First-principles data

We ran r²SCAN on the (110) surface of GaZnFe4 (C2/m, monoclinic) (14.0 Å film) and found that its work function is 3.82 eV. We ran PBEsol on the (110) surface of InFeZr2 (P4/mmm, tetragonal) (8.9 Å film) and found that its average nearest-neighbor distance is 2.699 Å, its slab thickness d between the centres of the outermost atoms is 6.880 Å and its closest atom–atom distance is 2.490 Å. When HgZnCdMgS4 (I-4, tetragonal) is calculated with PBEsol, the bulk modulus is 64 GPa. We ran r2SCAN+rVV10 on Pd14VSc (P4/mmm, tetragonal) and found that its density of states N(E) averaged over approximately EF ± 0.4 eV is 1.075 states/eV per atom, its near-EF spin polarization is 16.67 % and its largest atomic spin magnetic moment is 1.688 μ_B. We ran HSE06 on the (100) surface of InCuY4 (P2_1/m, monoclinic) (10.4 Å film) and found that its calculated band gap is 0.00 eV. We ran PBEsol+DMFT on substitutional gallium on the cobalt site (Ga_{Co}) in inverse Heusler CoFe2Ge (1 in 8) and found that its maximum PM-phase persistent d-shell moment is 2.459 μ_B and its largest instantaneous d-electron local moment is 2.681 μ_B. We ran r²SCAN on Mn2RaO3 (C2/m, monoclinic) and found that its largest atomic spin magnetic moment is 4.133 μ_B. We ran r2SCAN+rVV10 on substitutional mercury on the copper site (Hg_{Cu}) in Cu2BaO2 (I4_1/amd, tetragonal) (1 in 12) (remark: doubtful: it includes the strain energy of another functional's geometry) and found that its substitutional energy is 1.32 eV. When CuAg3F8 (R-3m, rhombohedral) is calculated with r2SCAN+rVV10, the calculated largest spacing between adjacent energy levels near the Fermi level is 2.420 eV. When a neutral vacancy on the tantalum sublattice (V_{Ta}) (next to 10 Ir and 2 Ta) in Ir5Ta3 (Cmmm, orthorhombic) (32-atom cell, Ir-rich) is calculated with HSE06 (remark: doubtful: it includes the strain energy of another functional's geometry), the ΔEf is 1.14 eV. We ran vdW-DF3-opt2 on an isolated sheet of Hf3S4SeTe (Cm, monoclinic) (1 layer) (remark: doubtful) and found that its ionisation energy is 5.24 eV. We ran PBEsol on a (110) slab of RuNb2Te4 (about 11 Å thick (on the ordered crystal's own axes), with Se for the outermost Te) and found that its average nearest-neighbor distance is 2.612 Å, its height difference Δz between the highest and lowest atoms is 9.303 Å and its separation between a replacement atom and the closest atom in the rest of the thin film is 2.474 Å. We ran rMS-RPBEl on ZrFe4Ge2 (P42/mnm) and found that its density of states N(E) averaged over approximately EF ± 0.4 eV is 0.731 states/eV per atom, its near-EF spin polarization is -8.30 % and its largest atomic spin magnetic moment is 1.176 μ_B. We ran r2SCAN+rVV10 on a neutral vacancy on the aluminum sublattice (V_{Al}) in NbAlMg4O8 (F-43m, cubic) (56-atom cell, from the pure elements) and found that its ΔEf is 13.74 eV. When ordered Sc0.5In0.5N (P3m1, trigonal) is calculated with PET-MAD-S 1.6 (machine-learned potential), the volume per atom is 15.0 A^3/atom. When Se substituting for S (site 1 of 3) in Li5GaS4 (P21/m) (1 in 16) is calculated with HSE06, the calculated largest spacing between adjacent energy levels near the Fermi level is 3.861 eV and the calculated gap between the highest occupied and lowest unoccupied levels is 3.861 eV. When an isolated sheet of GaTaOCl4 (C2, monoclinic) (1 layer) is calculated with rVV10, the hole effective mass (harmonic mean over directions) is 0.722 m0. When FeN4 (P-1) is calculated with r²SCAN, the cell parameter a is 2.960 Å, the b-axis length is 3.747 Å, the cell length c is 3.769 Å, the D_calc is 4.984 g/cc, the average nearest-neighbor distance is 1.448 Å and the closest atom–atom distance is 1.314 Å. We ran r²SCAN on substitutional tin on the cadmium site (Sn_{Cd}) in CdCN2 (R-3m, rhombohedral) (1 in 8) and found that its cell parameter a is 3.584 Å, its cell length c is 14.61 Å, its average distance from the dopant site to its 6 nearest neighbors is 2.508 Å and its ΔV/V (per-atom volumes) is 2.521 %. When substitutional iridium on the vanadium site (Ir_{V}) in VMgO3 (Cmcm, orthorhombic) (1 in 6) is calculated with HSEsol, the calculated largest spacing between adjacent energy levels near the Fermi level is 2.537 eV, the calculated gap between the highest occupied and lowest unoccupied levels is 2.537 eV, the net spin magnetic moment per cell is 4 μ_B and the largest atomic spin magnetic moment is 0.772 μ_B. We ran HSE06 on Se8TeO3 (C2, monoclinic) and found that its median photon energy of the optical transitions is 3.763 eV. We ran HSE06 on layered RhLiO2 and found that its calculated largest spacing between adjacent energy levels near the Fermi level is 3.363 eV and its calculated gap between the highest occupied and lowest unoccupied levels is 3.363 eV. We ran r²SCAN on Rb substituting for Sr (6-fold site) in Sr3SiO5 (P4/ncc) (1 in 12) and found that its largest atomic spin magnetic moment is 0.364 μ_B. We ran RPA@r2SCAN on AuIn3 (Fm-3m, cubic) and found that its enthalpy of formation is 0.02 eV per atom. When the (100) surface of W2B3 (Imm2, orthorhombic) (12.1 Å film) is calculated with HISS, the calculated band gap is 0.00 eV. When In3Pd2 (P4/mbm, tetragonal) is calculated with PET-MAD-S 1.6 (machine-learned potential), the volume per atom is 19.4 A^3/atom. We ran rev-vdW-DF2 on a neutral vacancy on the selenium sublattice (V_{Se}) in ordered SnS1.5Se0.5 (P3m1, trigonal) (24-atom cell, from the pure elements) and found that its ΔEf is 1.23 eV. We ran v2-sregTM on La2NiGa6 (Fm-3m) and found that its density of states N(E) averaged over approximately EF ± 0.2 eV is 0.317 states/eV per atom. When Cd substituting for Al (site 3 of 6) in Al4As3Sb (Cm) (1 in 24) is calculated with r²SCAN (remark: doubtful), the substitutional energy is 1.19 eV. We ran PBEsol on the (010) surface of Sr3As2 (Immm, orthorhombic) (11.9 Å film) and found that its ionisation energy is 3.04 eV. When the (010) surface of TiAl2SrO6 (C2/c, monoclinic) (11.0 Å film) is calculated with PBEsol, the average nearest-neighbor distance is 1.872 Å, the slab thickness d between the centres of the outermost atoms is 10.16 Å and the closest atom–atom distance is 1.796 Å. When In2Ag2MgBa (C2/m, monoclinic) is calculated with HSE06, the density of states N(E) averaged over approximately EF ± 0.4 eV is 0.435 states/eV per atom.